{"compound": "ScTi₂NiCu₂Al₃", "space_group": "Amm2", "method": "DFT (r2SCAN)", "interband ε2 (0.5 eV)": 69, "interband ε2 (0.75 eV)": 48, "interband ε2 (1 eV)": 37, "interband ε2 (1.25 eV)": 31, "interband ε2 (1.5 eV)": 25, "interband ε2 (2 eV)": 21}
{"compound": "ordered YSn₀.₅Si₀.₅", "space_group": "P2₁/m", "method": "DFT (r2SCAN)", "interband ε2 (3 eV)": 15, "interband ε2 (5 eV)": 9.9}
{"compound": "RuBiAsO", "space_group": "P4/nmm", "method": "DFT (r2SCAN)", "interband ε2 (0.5 eV)": 10, "interband ε2 (0.75 eV)": 11, "interband ε2 (1 eV)": 7.2, "interband ε2 (1.25 eV)": 8.9, "interband ε2 (1.5 eV)": 11, "interband ε2 (2 eV)": 19}
{"compound": "Mg2Ag2Ga", "space_group": "Cmc21", "method": "DFT (r2SCAN)", "interband ε2 (0.5 eV)": 86, "interband ε2 (0.75 eV)": 83, "interband ε2 (1 eV)": 64, "interband ε2 (1.25 eV)": 42, "interband ε2 (1.5 eV)": 29, "interband ε2 (2 eV)": 17}